We ran DFT (r2SCAN) on Ge:Cd (Fd-3m, [Cd] = 3.4×10²⁰ cm⁻³, 0.781% of Ge sites) (periodic dopant array, charge state q = 0, cell fixed to the undoped r2SCAN lattice, local symmetry -43m) (remark: not checked against measurements) and found that its mean nearest-neighbor distance of Cd is 2.532 Å, its displacement of Cd from the lattice site is 0.00 Å and its mean nearest-neighbor distance of the replaced atom in the undoped host is 2.458 Å.